Calculated properties

When Ir2LiB (R3m) is calculated with the learned potential PET-MAD, at its own relaxed structure and not DFT's, the relaxed volume (MLIP only) is 12.19 Å3/atom, the ML-potential formation energy at its own relaxed geometry is -0.275 eV/atom and the distance to the convex hull for the structure optimised solely with a machine-learnt potential is 163 meV/atom.

When LiLa6Sb (Fm-3m) is calculated with PBEsol, the mass density is 6.60 g/cm3 and the DOS at EF is 1.36 per eV per atom.

We ran r2SCAN on MgGa2SiN4 (I-42m) and found that its largest principal effective mass of holes is 1.65 mₑ, its separation ΔE between the top valence band and the next lower band at the hole band edge is 0.66 eV, its minimum CB to CB+1 separation ΔE_min around the CBM is 0.56 eV, its minimum energy spacing between the highest and second-highest valence bands near the band edge is 0.48 eV, its energy separation between the CBM and the opposite-spin conduction band edge is 0.00 eV and its absolute VBM offset between spin channels is 0.00 eV.

When ZrKSe2 (P6_3/mmc) is calculated with r2SCAN, the degree of current spin polarization (negative when minority-spin dominated) is 0.0 %, the minimum plasma frequency over all directions is 1.13 eV, the largest principal plasma frequency is 4.12 eV, the resistivity–mean free path product is 21.4 10⁻¹⁶ Ω m², the ρ0λ along the optimal transport axis is 14.8 10⁻¹⁶ Ω m² and the ρλ figure of merit along the least favorable axis is 193.5 10⁻¹⁶ Ω m².

When MgBi2I2 (R-3m) is calculated with HSE06 with spin-orbit coupling, the bandgap calculated using HSE06 with SOC is 0.47 eV and the HSE06 topological band gap is 0.47 eV.

When Cd(OH)2 (hexagonal, P-3m1) is measured, the formation enthalpy is -561 kJ/mol (298 K). When Cd(OH)2 (Fdd2) is calculated with r²SCAN+D4, the ΔEf is -1.1 eV/atom.

When NaMg2TcN4 (Pmn21) is calculated with an independent-particle absorption spectrum (r²SCAN, shifted to HSE06's gap), the birefringence Δn at 589 nm is 0.038, the n at 589 nm is 2.53 and the calculated absorption onset relative to the band gap is 0.01 eV.

When LiRb2Cl3 (P4/nmm) is calculated with r²SCAN+rVV10, the mass density is 2.87 g/cm3, the energy above the convex hull of competing phases is 77 meV/atom and the E_coh is 3.36 eV/atom.